DFT results

[DFT-PBEsol] α-cristobalite SiO2(101) with 4.9 single silanols per nm², band of the Hf-O stretch of OH bonded to Hf (mixed with the bend of OH bonded to Hf; the 2nd highest in wavenumber of 3 such; one mode per cell) at the reacting site before the step Hf-O-H* + GaMe3 → Hf-O-GaMe2* + CH4 (earlier: HfCl4 binds at O-H and loses Cl as HCl, then H2O replaces the grafted group's Cl with OH, releasing HCl (three times)), 1.6 nm² cell: mean bond distance of the stretching bonds = 1.993 angstrom
[DFT-PBEsol] clean Si0.5Ge0.5(001)-2×1, band of the Si-C stretch of CH3 bonded to Si (mixed with the wag of SiH2 bonded to C and Si; one mode per cell) at the reacting site after the step SiH3CH3(g) → SiH2CH3* + H* (at the two atoms of one dimer (bare Si and bare Si)), 2.5 nm² cell (remark: the product may have lower forms): mean bond distance of the stretching bonds = 1.876 angstrom
[DFT-PBEsol] H/Si(110) (H-capped everywhere but the reacting site), band of the symmetric C-H stretch of CH3 bonded to Si (mixed with the symmetric C-H stretch of CH3 bonded to Ga; one mode per cell) at the reacting site after the step Ga(CH3)3(g) → Ga(CH3)2* + CH3* (at two bonded surface atoms (bare Si and bare Si)), cell area 1.3 nm² (remark: the product may have lower forms): mean bond distance of the stretching bonds = 1.104 angstrom
[rev-vdW-DF2] adsorbate-free Al(111), band of the antisymmetric N-C stretch of CH3 bonded to N (mixed with the rock of CH3 bonded to N; the lower in wavenumber of 2 such; one mode per cell) at the reacting site before the step SiMe3* → SiMe2* + Me* (earlier: SiMe3(NMe2) dissociates at its bond to NMe2), cell area 1.1 nm²: mean bond distance of the stretching bonds = 1.478 angstrom
[r2SCAN+rVV10] amorphous Si3N4 with 4.3 NH2 and 4.3 NH per nm², band of the symmetric N-H stretch of weakly hydrogen-bonded NH2 bonded to Si (one mode per cell) at the reacting site before the step N-H* + HfCl4 → N-HfCl3* + HCl, 1.2 nm² cell (remark: one small patch, and a learned potential made the glass): mean bond distance of the stretching bonds = 1.017 angstrom, bond-projected interatomic force constant in Cartesian coordinates = 39.7 eV/Å², d(H···N) = 2.34 angstrom
[rev-vdW-DF2] amorphous InGaZnO4 with 6.9 OH per nm², band of the O-H stretch of hydrogen-bonded OH bonded to two Zn (the lower in wavenumber of 2 such; one mode per cell) at the reacting site after the step O-MoO2Cl* + H2O → O-MoO2(OH)* + HCl (earlier: MoO2Cl2 binds at O-H and loses Cl as HCl), 1.2 nm² cell (remark: one small patch, and a learned potential made the glass; the product may have lower forms): mean bond distance of the stretching bonds = 0.990 angstrom
[r2SCAN+rVV10] adsorbate-free Ru(0001), band of the Ru-O stretch of O bonded to C and Ru (2 modes per cell) at the reacting site before the step W(CO)5* → W(CO)4* + CO* (earlier: W(CO)6 dissociates at its bond to CO), cell area 1.0 nm²: mean bond distance of the stretching bonds = 2.207 angstrom, bond-projected interatomic force constant in Cartesian coordinates = 5.1 eV/Å², participation of the named motion in the band = 41 %
[r2SCAN+rVV10] adsorbate-free Mo(110), band of the C-H stretch of CH3 bonded to three Mo (one mode per cell) at the reacting site after the step OMe* → O* + CH3* (earlier: OMe is adsorbed alone), cell area 1.1 nm² (remark: the product may have lower forms): mean bond distance of the stretching bonds = 1.097 angstrom, bond-projected interatomic force constant in Cartesian coordinates = 29.6 eV/Å²
[DFT-PBEsol] Ge(111) with a full monolayer of H in on-top sites, band of the antisymmetric C-H stretch of CH3 bonded to N (the lower in wavenumber of 2 such; 9 modes per cell) at the reacting site after the step Ge-H* + Hf(NMe2)4 → Ge-Hf(NMe2)3* + HNMe2, cell area 1.2 nm² (remark: the product may have lower forms): mean bond distance of the stretching bonds = 1.111 angstrom
[DFT-PBEsol] aminated monoclinic HfO₂(001) with 3.8 bridging NH₂ and 3.8 bridging OH per square nanometre, band of the Mo-O stretch of O bonded to Mo (one mode per cell) at the reacting site after the step N-H* + MoO2Cl2 → N-MoO2Cl* + HCl, cell area 1.1 nm² (remark: the product may have lower forms): mean bond distance of the stretching bonds = 1.683 angstrom
[DFT-PBEsol] (NH₂ + H)/AlN(101̄0) at full coverage (one NH₂ atop each surface Al, one H atop each surface N), band of the Al-N stretch of NH2 bonded to Al and Mo (mixed with the wag of NH2 bonded to Al; 2 modes per cell) at the reacting site after the step N-H* + MoO2Cl2 → N-MoO2Cl* + HCl, cell area 0.9 nm² (remark: the product may have lower forms): mean bond distance of the stretching bonds = 1.911 angstrom
[DFT-PBEsol] bare bixbyite In2O3(111), band of the In-O stretch of O bonded to In and Mo (2 modes per cell) at the reacting site after the step MoO2Cl2 → MoO2Cl* + Cl*, 1.8 nm² cell (remark: other bonds also changed, which the equation doesn't show; the product may have lower forms): mean bond distance of the stretching bonds = 2.284 angstrom
[r2SCAN+rVV10] amorphous Al₂O₃ surface model (OH coverage = 7.2 nm⁻²), band of the Al-O stretch of OH bonded to Al (one mode per cell) at the reacting site before the step O-H* + SiMe3(NMe2) → O-SiMe3* + HNMe2, cell area 1.1 nm² (remark: one small patch, and a learned potential made the glass): mean bond distance of the stretching bonds = 1.716 angstrom, bond-projected interatomic force constant in Cartesian coordinates = 21.6 eV/Å²
[DFT-PBEsol] W(110) with 0.5 ML O in threefold hollows, (2×1), band of the symmetric W-N stretch of N bonded to two C and two W (mixed with the torsion of CH3 bonded to N; one mode per cell) at the reacting site after the step SiMe3(NMe2) → SiMe3* + NMe2*, cell area 1.1 nm² (remark: the product may have lower forms): mean bond distance of the stretching bonds = 2.205 angstrom
[DFT-PBEsol] adsorbate-free Rh(111), band of the antisymmetric Rh-O stretch of O bonded to C and three Rh (mixed with the skeletal bend at Rh bonded to O and 9 Rh; the higher in wavenumber of 2 such; one mode per cell) at the reacting site before the step OMe* + H* → MeOH (earlier: MeOH dissociates at a bond to H), cell area 1.0 nm²: mean bond distance of the stretching bonds = 2.095 angstrom